DFT results

| Crystal | Symmetry | System | Theory | Geometry-optimised interlayer separation (layers 1 and 2 from the top) [Å] | Geometry-optimised interlayer separation (layers 2 and 3 from the top) [Å] | Geometry-optimised interlayer separation (layers 3 and 4 from the top) [Å] |
|---|---|---|---|---|---|---|
| MoP | P-6m2 | free-standing 4.93 nm thick (0001) film, 31 atomic layers, symmetric Mo termination | r2SCAN | 1.393 | 1.685 | 1.574 |